First-principles data

Within HSE06, CaZn2O3 (Pmn2_1) is found to have a formation energy per atom of -1.98 eV atom⁻¹. GaGeVO6 (C2) was studied in r2SCAN, where its V/N equals 17.9 Å³/atom. Within r2SCAN, RbTa(PO4)2 (R-3) is found to have a density of 4.07 g/cc and a cohesive energy of the solid of 5.85 eV atom⁻¹. elpasolite Cs2NaSbCl6 was studied in r2SCAN, where its CBM effective mass equals 0.64 m₀. RhPdH2 (R-3m) was studied in r2SCAN, where its largest atom-resolved magnetic moment equals 0.26 Bohr magnetons, its μ_0M_s equals 0.15 T, its abs(P(E_F)) equals 38 % and its energy by which FM order is favored over the best competing order equals 4 meV per magnetic atom. Within r2SCAN, Cs2YAcS4 (R-3m) is found to have an ε(0) of 12.1. ScHfN2 (R-3m) was studied in PBEsol, where its formation energy per atom equals -2.06 eV atom⁻¹. AgCd2InSe4 (Pmn2_1) was studied in r2SCAN+rVV10, where its magnetic moment per atom equals 0.00 μB/atom.